Computed values

* H-covered Ge(110) surface, apart from the reacting sites, reaction SiH2Cl2(g) → SiH2Cl* + Cl* (dissociative adsorption) at two bonded surface atoms (bare Ge and bare Ge), slab model with a 1.36 nm² lateral cell: HSE06-D3(BJ)//r2SCAN+rVV10 with a ωB97M-V cluster correction (remark: r2SCAN+rVV10 missed its lab check on barriers) forward reaction barrier from the adsorbed state 0.53 eV, E_TS − E(separated reactants) 0.05 eV, reverse activation energy 1.75 eV, overall energy barrier (largest rise from any state to a later one) 0.53 eV
* gas-phase dissociative electron attachment e⁻ + Si(OMe)3(O2CH) → Si(OMe)2(O2CH) + OCH3⁻: r2SCAN-D4//ωB97X-D3(BJ) (remark: not checked against measurements) thermodynamic threshold (T = 0 K) 3.31 eV